Computed values

## diffusion of the pair of substitutional P and a vacancy on Si sites along the (114)[1-10] symmetric tilt grain boundary in C11b MoSi2
RPBE results
remark: not checked against measurements
defect segregation energy, E_seg, from the MoSi₂ bulk to the boundary (negative for attraction): -1.92 eV

## diffusion of the Mo vacancy along the coincidence interface of tetragonal MoSi2(110) with Ti(0001), 4:9 interface supercell, azimuthal rotation 0.1°, misfit strain of 2.8% and 2.5% taken up by Ti
RPBE results
remark: the same calculation in r2SCAN missed its lab check; an idealized interface; metastable, as the host can rebuild around the defect
defect segregation energy, E_seg, from the MoSi₂ bulk to the boundary (negative for attraction): -2.25 eV